Calculated properties

SnPd6Mg (P4/mmm)
functional: r²SCAN+rVV10
mass per unit volume: 10.52 g/cc
energy above the convex hull of competing phases: 7 meV atom⁻¹
cohesive energy: 4.48 eV per atom
N(E_F): 0.73 per eV per atom

Ir2ScBa3O9 (P6_3/mmc)
functional: DFT-r2SCAN
mass per unit volume: 7.93 g/cc
energy above the convex hull of competing phases: -2 meV atom⁻¹
cohesive energy: 5.71 eV per atom
N(E_F): 0.33 per eV per atom

Li14MgAu (Amm2)
functional: r²SCAN+rVV10
mass per unit volume: 1.73 g/cc
energy above the convex hull of competing phases: 25 meV atom⁻¹
cohesive energy: 1.85 eV per atom
N(E_F): 0.39 per eV per atom

PbPt2Ca2 (Fdd2)
functional: DFT-r2SCAN
mass per unit volume: 9.62 g/cc
energy above the convex hull of competing phases: 59 meV atom⁻¹
cohesive energy: 4.51 eV per atom
N(E_F): 0.31 per eV per atom

Hf7RuP16O56 (P1)
functional: DFT-r2SCAN
mass per unit volume: 3.99 g/cc
energy above the convex hull of competing phases: 6 meV atom⁻¹
cohesive energy: 6.06 eV per atom

ScZnCsSe3 (Cmcm)
functional: r²SCAN+rVV10
mass per unit volume: 4.82 g/cc
energy above the convex hull of competing phases: -22 meV atom⁻¹
cohesive energy: 4.01 eV per atom

Ge7TaTe16 (I-4)
functional: r²SCAN+rVV10
mass per unit volume: 5.59 g/cc
energy above the convex hull of competing phases: 89 meV atom⁻¹
cohesive energy: 3.21 eV per atom

orthorhombic KClO4
functional: r²SCAN+rVV10
mass per unit volume: 2.68 g/cc
energy above the convex hull of competing phases: 5 meV atom⁻¹
cohesive energy: 3.07 eV per atom
measured: density = 2.5298 g/cm³ (orthorhombic, 298 K)

GeIrO4 (Cmmm)
functional: DFT-r2SCAN
mass per unit volume: 9.02 g/cc
energy above the convex hull of competing phases: 99 meV atom⁻¹
cohesive energy: 5.01 eV per atom
N(E_F): 0.24 per eV per atom

SrSi7N10 (Pc)
functional: r²SCAN+rVV10
mass per unit volume: 3.34 g/cc
energy above the convex hull of competing phases: 22 meV atom⁻¹
cohesive energy: 6.01 eV per atom

Sr3B2O6 (R-3c), spin polarisation off
functional: DFT-r2SCAN
mass per unit volume: 4.26 g/cc
cohesive energy: 6.26 eV per atom

Zn2Nd2Te (R-3m)
functional: DFT-r2SCAN
mass per unit volume: 6.95 g/cc
energy above the convex hull of competing phases: 1 meV atom⁻¹
N(E_F): 0.81 per eV per atom

Pb4GeTeS4 (R3m)
functional: r²SCAN+rVV10
mass per unit volume: 7.27 g/cc
energy above the convex hull of competing phases: 52 meV atom⁻¹
cohesive energy: 3.65 eV per atom

Dy2SbSe (R-3m)
functional: r²SCAN+rVV10
mass per unit volume: 8.34 g/cc
energy above the convex hull of competing phases: 6 meV atom⁻¹
N(E_F): 0.36 per eV per atom

Sc2Si2O7 (P2_1/c)
functional: r²SCAN+rVV10
mass per unit volume: 3.38 g/cc
energy above the convex hull of competing phases: 65 meV atom⁻¹
cohesive energy: 6.88 eV per atom
measured: Sc2Si2O7 (thortveitite, C2/m): density = 3.3 g/cm³

AlPt7 (Fm-3m)
functional: DFT-r2SCAN
mass per unit volume: 19.20 g/cc
energy above the convex hull of competing phases: 27 meV atom⁻¹
cohesive energy: 5.77 eV per atom
N(E_F): 1.16 per eV per atom

Pd20Zn3P6 (Fm-3m)
functional: DFT-r2SCAN
mass per unit volume: 9.74 g/cc
energy above the convex hull of competing phases: 43 meV atom⁻¹
cohesive energy: 4.16 eV per atom
N(E_F): 0.35 per eV per atom

MgV3O7 (Pnma)
functional: r²SCAN+U
mass per unit volume: 3.65 g/cc
energy above the convex hull of competing phases: 30 meV atom⁻¹

Pt2RbS3 (R-3m)
functional: DFT-r2SCAN
mass per unit volume: 6.47 g/cc
energy above the convex hull of competing phases: -66 meV atom⁻¹
cohesive energy: 4.32 eV per atom

In7AlSb8 (F-43m)
functional: r²SCAN+rVV10
mass per unit volume: 5.52 g/cc
energy above the convex hull of competing phases: 5 meV atom⁻¹
cohesive energy: 2.99 eV per atom

SrRh2Ge2 (I4/mmm)
functional: DFT-r2SCAN
mass per unit volume: 7.63 g/cc
energy above the convex hull of competing phases: -110 meV atom⁻¹
cohesive energy: 4.93 eV per atom
N(E_F): 0.26 per eV per atom

SnLiSbSe3 (P2_1/c)
functional: r²SCAN+rVV10
mass per unit volume: 5.32 g/cc
energy above the convex hull of competing phases: 25 meV atom⁻¹
cohesive energy: 3.28 eV per atom

ordered ZnTe0.5Se0.5 (R3m)
functional: DFT-r2SCAN
mass per unit volume: 5.47 g/cc
energy above the convex hull of competing phases: 31 meV atom⁻¹
cohesive energy: 2.61 eV per atom

CuIrGd (Pnma)
functional: DFT-r2SCAN
mass per unit volume: 12.47 g/cc
energy above the convex hull of competing phases: 90 meV atom⁻¹
cohesive energy: 5.48 eV per atom
N(E_F): 0.46 per eV per atom